{"formula": "CuAgBr2", "sg": "#160", "xc": "GGA-PBEsol", "directional harmonic mean hole mass ⟨1/m_h*⟩⁻¹ [mₑ]": 0.392}
{"formula": "PbTiO3", "sg": "Amm2", "xc": "GGA-PBE", "directional harmonic mean hole mass ⟨1/m_h*⟩⁻¹ [mₑ]": 0.503}
{"formula": "Ca2Mg4SbBi3", "sg": "Cm", "xc": "GGA-PBE", "directional harmonic mean hole mass ⟨1/m_h*⟩⁻¹ [mₑ]": 0.127}
{"formula": "La2LuTaO7", "sg": "Cmmm", "xc": "SCAN", "remark": "doubtful", "directional harmonic mean hole mass ⟨1/m_h*⟩⁻¹ [mₑ]": 1.466}
{"formula": "SiBr4", "sg": "#14", "case": "+1.5% uniaxial strain along [001], other dimensions held", "xc": "DFT-LDA", "directional harmonic mean hole mass ⟨1/m_h*⟩⁻¹ [mₑ]": 2.390}
{"formula": "GaSc5N6", "sg": "#38", "case": "-1% biaxial strain in the (001) plane", "xc": "GGA-PBEsol", "directional harmonic mean hole mass ⟨1/m_h*⟩⁻¹ [mₑ]": 0.369, "energy relative to the unstrained structure [meV atom⁻¹]": 2.107, "direction-averaged in-plane stress σ_ip (positive for tension) [GPa]": -2.538}
{"formula": "chalcopyrite MgSiP2", "case": "-1.6% uniaxial strain along [001]", "xc": "GGA-PBE", "directional harmonic mean hole mass ⟨1/m_h*⟩⁻¹ [mₑ]": 0.342, "energy relative to the unstrained structure [meV atom⁻¹]": 0.652, "uniaxial tensile stress (negative in compression) [GPa]": -0.571}
{"formula": "ordered W0.5Mo0.5SeTe", "sg": "#44", "case": "+1% uniaxial strain along [001]", "xc": "PBE+D3(BJ)", "directional harmonic mean hole mass ⟨1/m_h*⟩⁻¹ [mₑ]": 1.230, "energy relative to the unstrained structure [meV atom⁻¹]": 0.965, "uniaxial tensile stress (negative in compression) [GPa]": 1.462}
{"formula": "rock-salt KF", "xc": "r²SCAN", "remark": "doubtful", "directional harmonic mean hole mass ⟨1/m_h*⟩⁻¹ [mₑ]": 2.893}
{"formula": "Hf2TiS6", "sg": "#12", "case": "+2% biaxial strain in the (001) plane", "xc": "LAK", "directional harmonic mean hole mass ⟨1/m_h*⟩⁻¹ [mₑ]": 0.770}
{"formula": "AlB5N5P", "sg": "#38", "xc": "PBE+D3(BJ)", "remark": "doubtful", "directional harmonic mean hole mass ⟨1/m_h*⟩⁻¹ [mₑ]": 0.424}
{"formula": "corundum-type Rh2O3", "case": "+0.8% biaxial strain in the (0001) plane", "xc": "GGA-PBE", "directional harmonic mean hole mass ⟨1/m_h*⟩⁻¹ [mₑ]": 2.089, "energy relative to the unstrained structure [meV atom⁻¹]": 1.317, "direction-averaged in-plane stress σ_ip (positive for tension) [GPa]": 2.450}
{"formula": "GaY2N3", "sg": "#156", "xc": "GGA-PBE", "directional harmonic mean hole mass ⟨1/m_h*⟩⁻¹ [mₑ]": 2.334}
{"formula": "YAl4N5", "sg": "#71", "xc": "AM05", "directional harmonic mean hole mass ⟨1/m_h*⟩⁻¹ [mₑ]": 0.443}
{"formula": "AlPb2NbO6", "sg": "Pmm2", "xc": "mBJ", "directional harmonic mean hole mass ⟨1/m_h*⟩⁻¹ [mₑ]": 0.585}
{"formula": "BaPbZr2O6", "sg": "#25", "case": "at 2.5 GPa", "xc": "GGA-PBEsol", "remark": "doubtful", "directional harmonic mean hole mass ⟨1/m_h*⟩⁻¹ [mₑ]": 1.624}
{"formula": "LaYO3", "sg": "#156", "case": "+2.4% biaxial strain in the (0001) plane", "xc": "TPSS", "remark": "doubtful", "directional harmonic mean hole mass ⟨1/m_h*⟩⁻¹ [mₑ]": 1.227}
{"formula": "ordered Sn1.5Si1.5N4", "sg": "#6", "xc": "DFT-LDA", "remark": "doubtful", "directional harmonic mean hole mass ⟨1/m_h*⟩⁻¹ [mₑ]": 2.154}
{"formula": "ordered Mo0.25W0.75S1.5Se0.5", "sg": "#8", "xc": "r²SCAN", "directional harmonic mean hole mass ⟨1/m_h*⟩⁻¹ [mₑ]": 0.677}
{"formula": "ZrSi2O6", "sg": "C222", "case": "at 1.5 GPa", "xc": "DFT-LDA", "remark": "doubtful", "directional harmonic mean hole mass ⟨1/m_h*⟩⁻¹ [mₑ]": 1.764}
{"formula": "ordered Hf0.5Ti0.5SiO4", "sg": "#119", "case": "+2.4% biaxial strain in the (001) plane, other dimensions held", "xc": "GGA-PBE", "directional harmonic mean hole mass ⟨1/m_h*⟩⁻¹ [mₑ]": 2.231, "direction-averaged in-plane stress σ_ip (positive for tension) [GPa]": 8.984}
{"formula": "AgNO2", "sg": "Imm2", "case": "-1.2% uniaxial strain along [100]", "xc": "r²SCAN+D4", "directional harmonic mean hole mass ⟨1/m_h*⟩⁻¹ [mₑ]": 1.592, "energy relative to the unstrained structure [meV atom⁻¹]": 0.300, "uniaxial tensile stress (negative in compression) [GPa]": -0.298}
{"formula": "alpha-cristobalite-like CO2", "sg": "#92", "xc": "GGA-PBEsol", "directional harmonic mean hole mass ⟨1/m_h*⟩⁻¹ [mₑ]": 1.403}
{"formula": "ZrSi7C8", "sg": "#156", "xc": "GGA-PBEsol", "directional harmonic mean hole mass ⟨1/m_h*⟩⁻¹ [mₑ]": 0.890}